formula & space group & functional & result \\
\hline
orthorhombic Y$_{2}$HgOsO$_{8}$ & Cmmm & r2SCAN & atomic volume 13.9 Å^3/atom \\
orthorhombic Sc$_{2}$ZrNiCu$_{2}$In$_{3}$ & Amm2 & r2SCAN & electronic density of states at the Fermi level N(E$_{F}$) 0.49 per eV per atom \\